{"formula": "MoV₂Ge₂", "sg": "No. 127", "xc": "r²SCAN", "ΔE_f [eV atom⁻¹]": -0.17}
{"formula": "IrCo₃", "sg": "No. 71", "xc": "r²SCAN", "ΔE_f [eV atom⁻¹]": -0.01}
{"formula": "Ca4AgSnN2", "sg": "Amm2", "xc": "HSE06", "remark": "doubtful: it includes the strain energy of another functional's geometry", "ΔE_f [eV atom⁻¹]": -0.67}
{"formula": "AgInSeS", "sg": "R3m", "xc": "r²SCAN", "ΔE_f [eV atom⁻¹]": -0.50}
{"formula": "Sc₄Sb₃Se", "sg": "No. 65", "xc": "MACE-MPA-0 (machine-learned potential)", "ΔE_f [eV atom⁻¹]": -1.10}
{"formula": "PtLi₂Sr", "sg": "No. 63", "xc": "HSE06", "ΔE_f [eV atom⁻¹]": -0.50}
{"formula": "NiPt₂", "sg": "No. 63", "xc": "PBEsol", "ΔE_f [eV atom⁻¹]": -0.06}
{"formula": "Al₂Ir₂Mg", "sg": "No. 59", "xc": "PBEsol", "ΔE_f [eV atom⁻¹]": -0.57}
{"formula": "PdZr₂S₆", "sg": "No. 2", "xc": "MS-B86bl", "remark": "doubtful: it includes the strain energy of another functional's geometry", "ΔE_f [eV atom⁻¹]": -1.00}
{"formula": "TlMgO₆Br", "sg": "No. 149", "xc": "PBEsol", "remark": "doubtful: two programs disagree under PBEsol", "ΔE_f [eV atom⁻¹]": -0.63}
{"formula": "AlNaSiO₄", "sg": "No. 5", "xc": "SevenNet-l3i5 (machine-learned potential)", "ΔE_f [eV atom⁻¹]": -2.71, "lab value": "AlNaSiO4 (nepheline, P63): formation enthalpy = -497 kcal/mol (298 K)"}
{"formula": "CsTaI3", "sg": "P63/mmc", "xc": "PBEsol", "ΔE_f [eV atom⁻¹]": -0.82}